We ran r2SCAN+rVV10 on monoclinic K2CaZrTe4 in #10 and found that its magnetic moment per atom is 0.00 μB/atom.

We ran r2SCAN on tetragonal MgTi3C2N2 in #123 and found that its magnetic moment per atom is 0.00 μB/atom.

When ZrTiWN4 in P2/m is calculated with r2SCAN, the magnetic moment per atom is 0.00 μB/atom.

We ran r2SCAN+rVV10 on triclinic Hg9Se in #2 and found that its magnetic moment per atom is 0.00 μB/atom.